Simulation summary

Task: estimate the BEEF-vdW result for Sc3ZnAlIn [I4/mmm, tetragonal].
Answer: average volume per atom 20.3 A^3/atom

Q: What does r²SCAN give for VCrB2 [Amm2] (at 2.5 GPa)?
A: The a is 2.918 Å, the lattice constant b is 2.962 Å, the lattice constant c is 7.871 Å, the calculated density is 6.079 g cm⁻³, the average distance from each atom to its closest neighbor is 1.975 Å and the d_min(V–first shell) is 2.183 Å.